With r2SCAN meta-GGA, we obtain for interstitial Mo in amorphous Al3O3N (total cell charge +1, mean over cells of the lowest-energy site) (remark: a learned potential made the glass) an atoms-in-molecules (AIM) charge on Mo of 0.73 e and a M_tot of 3 Bohr magnetons. Calculations on a Mo_Ti center in TiSi in Pnma with r2SCAN meta-GGA yield a partial charge on molybdenum from Bader analysis of 0.27 e, an atomic magnetic moment of molybdenum of 0 Bohr magnetons, a relaxation volume ΔV_rel of -2.3 Å³, a minimum Mo-Si distance of 2.54 Å and a minimum Mo-Ti distance of 3.19 Å. Calculations on interstitial Mo in amorphous SrTiO3 (total cell charge +3, mean over cells of the lowest-energy site) with r2SCAN meta-GGA (remark: a learned potential made the glass) yield an atoms-in-molecules (AIM) charge on Mo of 1.96 e and a M_tot of 3 Bohr magnetons. Calculations on a Mo atom (in F5Mo; bonded to 5 F, and to O of the surface) of reacted MoF6 (split into F5MoO (with O from the slab, on In) and F (on In)) on fluorinated bixbyite In2O3(111) slab with 3.4 bridge-site F atoms per nm² of surface (at a coverage of 0.56/nm²) with r²SCAN on r²SCAN+rVV10 geometries (remark: other products may be lower) yield a ground-state partial charge on Mo from Bader analysis of 3.03 e.